Calculated properties

S_Si–H complex near the Si(001)/SiO₂ interface, d_int = 4.0 Å (in Si, from interface #1)
functional: DFT-r2SCAN
remark: one site in one model; not checked against measurements
E_b (positive if bound) vs. H_i at a depth of 7.1 Å in Si, at E_F = E_v(Si): 1.61 eV
binding energy relative to interstitial H at a depth of 7.1 Å in the Si (positive if bound) with the Fermi level at Si midgap: 1.99 eV
hydrogen binding energy relative to its interstitial position 7.1 Å into the silicon (Fermi energy at the conduction-band minimum of Si, positive if favourable): 1.92 eV